First-principles data

## atomic F adsorbed on TiN(111), with a full layer of NH in the places of the next N, at an adsorbate coverage of 1.08 per square nanometre
RPBE results
remark: an idealized termination; a bond of the surface opens
shortest bond from adsorbate F to surface Ti: 1.81 Å

## HF on unpassivated, bare Ti(0001), coverage 0.84 per nm², reacted: split into F (on Ti) and H (on Ti), 1 F-H bond opened
rev-vdW-DF2 results
remark: the program warned about an electronic state
shortest bond from adsorbate F to surface Ti: 2.08 Å

## SiMe3F adsorbed on bare anatase TiO2(101), undissociated, 0.86 molecules/nm²
r²SCAN+rVV10 results
remark: at best metastable, as a reacted form is lower in r2SCAN+rVV10
shortest bond from adsorbate F to surface Ti: 2.21 Å
largest change in Si-F bond length on adsorption: 0.045 Å
largest change in Si-C bond length on adsorption: -0.011 Å

## SiF2/C54-TiSi2(131) (Si/Ti-terminated, axis convention a < b < c)
rev-vdW-DF2 results
shortest bond from adsorbate F to surface Ti: 2.08 Å
shortest bond from adsorbate Si to surface Si: 2.35 Å
shortest bond from adsorbate Si to surface Ti: 2.79 Å
longest F-Si bond length within the adsorbate: 1.81 Å